Computed values

Au3 Mg5 (space group I4/mcm), Zn_Au defect (next to 10 Mg), doped with 5.56% zinc / r2SCAN / lattice constant a 10.59 Å / lattice constant c 5.355 Å / mean distance from the doped site to its 10 nearest neighbours 2.945 Å / change in volume per atom 0.133 %
In3 La3 Zn8 (space group C2/m), Ga_In defect (8-fold site), 1 of 6 replaced / r2SCAN / lattice constant a 14.25 Å / lattice constant b 9.698 Å / lattice constant c 4.489 Å / mean distance from the doped site to its 2 nearest neighbours 2.546 Å / change in volume per atom -1.229 %
pyrite-type PdN2 (space group Pa-3), Be substituting for Pd, 1 in 8 / r2SCAN / lattice constant a 4.905 Å / mean distance from the doped site to its 6 nearest neighbours 2.035 Å / change in volume per atom -6.980 %
Y2CrFe (space group R3m), V substituting for Cr, 1 in 7 / r2SCAN / lattice constant a 3.740 Å / lattice constant c 22.48 Å / mean distance from the doped site to its 3 nearest neighbours 2.216 Å / change in volume per atom 0.483 %
Pb6 S7 Sn1 (space group Immm), Cl_S defect (site 4 of 4), 1 of 14 replaced / r2SCAN / lattice constant a 4.255 Å / lattice constant b 5.980 Å / lattice constant c 29.37 Å / mean distance from the doped site to its 6 nearest neighbours 3.129 Å / change in volume per atom 1.201 %
Al4 Ca1 Ir2 Rh1 (space group R-3m) / r2SCAN / lattice constant a 4.204 Å / lattice constant c 26.22 Å
W2V2S5Te3 (space group P3m1), Mo substituting for W (next to 6 Te), 1 in 6 / r2SCAN+D3(BJ) / lattice constant a 3.308 Å / lattice constant c 25.81 Å / mean distance from the doped site to its 6 nearest neighbours 2.684 Å / change in volume per atom -0.035 %
Sc2ZnO4 (space group R3m), Ti substituting for Sc (4-fold site), 1 in 8 / r2SCAN / lattice constant a 6.219 Å / lattice constant c 14.74 Å / mean distance from the doped site to its 4 nearest neighbours 1.951 Å / change in volume per atom -0.800 %
Zr8N2O3 (space group C2/m) / r2SCAN / lattice constant a 10.51 Å / lattice constant b 6.488 Å / lattice constant c 5.664 Å
S1 Se3 Zn4 (space group Amm2) / r2SCAN / lattice constant a 3.957 Å / lattice constant b 7.918 Å / lattice constant c 11.19 Å
Ti13Si3 (space group Pmm2) / r2SCAN / lattice constant a 4.530 Å / lattice constant b 5.803 Å / lattice constant c 9.682 Å
Co7Cu3 (space group P-6m2) / PBEsol / lattice constant a 2.459 Å / lattice constant c 20.37 Å
Zn2SSe (space group Pmm2), P substituting for S (site 1 of 3), 1 in 6 / r2SCAN / lattice constant a 3.893 Å / lattice constant b 3.891 Å / lattice constant c 16.72 Å / mean distance from the doped site to its 4 nearest neighbours 2.315 Å / change in volume per atom 0.132 %
Ni3 P1 (space group Cmcm) / r2SCAN / lattice constant a 3.351 Å / lattice constant b 7.789 Å / lattice constant c 6.581 Å / density 8.006 g/cm³ / mean distance to the nearest neighbour 2.243 Å / shortest distance between two atoms 2.223 Å [experimental value: Ni3 P1 (I-4): density = 7.66 g/cm³ (X-ray)]
Ga1 Si3 Sr4 (space group Pmm2), As_Si defect (site 1 of 3), 1 of 12 replaced / r2SCAN / lattice constant a 4.177 Å / lattice constant b 4.782 Å / lattice constant c 11.46 Å / mean distance from the doped site to its 2 nearest neighbours 2.626 Å / change in volume per atom 0.147 %
Al1 Ba1 Mg1 Pt2 (space group I-4m2), Pd_Pt defect, 1 of 10 replaced / r2SCAN / lattice constant a 4.319 Å / lattice constant c 11.69 Å / mean distance from the doped site to its 5 nearest neighbours 2.699 Å / change in volume per atom 0.279 %